With OFR2, we obtain for rhombohedral MoCr3Ti2 (No. 166) a formation energy from the elements of -0.04 eV atom⁻¹.
Calculations on monoclinic Ga2Al2GeO8 (No. 12) with DFT (LDA) (remark: doubtful: it includes the strain energy of another functional's geometry) yield a formation energy from the elements of -2.58 eV atom⁻¹.
Calculations on orthorhombic MgCa2Se3 (No. 71) with DFT-PBEsol yield a formation energy from the elements of -1.76 eV atom⁻¹.
With PET-MAD-S 1.6 (machine-learned potential), we obtain for orthorhombic PtPdCs4H4 (No. 65) a formation energy from the elements of -0.32 eV atom⁻¹.
Calculations on monoclinic InCsSe2 (No. 15) with r2SCAN+D3(BJ)-ATM (remark: doubtful: it includes the strain energy of another functional's geometry) yield a formation energy from the elements of -1.11 eV atom⁻¹.
Calculations on wolframite WNiO4 with BEEF-vdW (remark: not the ground state) yield a formation energy from the elements of -1.71 eV atom⁻¹. Measurements on it find a formation enthalpy of -1128.4 kJ/mol (298 K).
Calculations on orthorhombic ZrYB4 (No. 71) with mBEEF yield a formation energy from the elements of -0.77 eV atom⁻¹.
With WC, we obtain for tetragonal OsSc2Mg3 (No. 123) (remark: doubtful: it includes the strain energy of another functional's geometry) a formation energy from the elements of -0.23 eV atom⁻¹.
With DFT-PBEsol, we obtain for rhombohedral Au2GeSb (No. 166) a formation energy from the elements of 0.00 eV atom⁻¹.
Calculations on W2IrPt (Pmmm) with DFT (LDA) yield a formation energy from the elements of -0.28 eV atom⁻¹.
With hybrid DFT (HSE06), we obtain for cubic Ag3ScMg4 (No. 229) (remark: doubtful: it includes the strain energy of another functional's geometry) a formation energy from the elements of -0.08 eV atom⁻¹.
With optB88-vdW, we obtain for trigonal InAl5P3Bi3 (No. 156) (remark: doubtful: it includes the strain energy of another functional's geometry) a formation energy from the elements of -0.17 eV atom⁻¹.
With DFT (r2SCAN), we obtain for tetragonal VMg4O5 (No. 87) (remark: not the ground state) a formation energy from the elements of -2.80 eV atom⁻¹.
With DFT (r2SCAN), we obtain for monoclinic MoCaSr2O6 (No. 12) a formation energy from the elements of -2.93 eV atom⁻¹.
Calculations on rhombohedral PdMgBa2 (No. 160) with MACE-MPA-0 (machine-learned potential) yield a formation energy from the elements of -0.36 eV atom⁻¹.
With DFT (LDA), we obtain for trigonal Au3PO4 (No. 164) (remark: doubtful: it includes the strain energy of another functional's geometry) a formation energy from the elements of -0.92 eV atom⁻¹.
Calculations on AgScS2 (I-42d) with hybrid DFT (HSE06) yield a formation energy from the elements of -1.30 eV atom⁻¹.
Calculations on Ni4InSn7 (P-43m) with MACE-MPA-0 (machine-learned potential) yield a formation energy from the elements of -0.18 eV atom⁻¹.
With N12, we obtain for orthorhombic Al3As2Bi (No. 44) a formation energy from the elements of -0.09 eV atom⁻¹.
With AM05, we obtain for rhombohedral ZnK2GeCl6 (No. 146) a formation energy from the elements of -1.33 eV atom⁻¹.
With r2SCAN+SOC, we obtain for rhombohedral InTi2N (No. 166) a formation energy from the elements of -1.18 eV atom⁻¹.
With hybrid DFT (HSE06), we obtain for cubic WVHf2 (No. 225) a formation energy from the elements of 0.01 eV atom⁻¹.
With OFR2, we obtain for rhombohedral SiSbH (No. 160) (remark: doubtful: it includes the strain energy of another functional's geometry) a formation energy from the elements of 0.16 eV atom⁻¹.
With SevenNet-0 (machine-learned potential), we obtain for rhombohedral PRhF6 (No. 148) a formation energy from the elements of -1.82 eV atom⁻¹.